First-principles data

When the Al_Zn defect in ZnRh3La2 (R-3m) (1 in 4) is calculated with optB88-vdW (remark: doubtful: it includes the strain energy of another functional's geometry), the substitution energy is -0.97 eV. When Si substituting for Ga (12-fold site) in YCu4Ga6 (P-6m2) (8.33% Si) is calculated with r2SCAN meta-GGA, the lattice constant a is 6.965 Å, the lattice constant c is 3.959 Å, the mean distance from the doped site to its 12 nearest neighbours is 2.785 Å and the change in volume per atom is -0.457 %. When the Al2SrAs2(11-20) surface (P6_3/mmc) (4.0 Å film) is calculated with DFT-LDA, the ionization energy is 3.68 eV. We ran DFT (PBEsol) on the Fe_Ru defect in Ru2SrGeAs (I4mm) (1 in 10) and found that its substitution energy is 0.48 eV.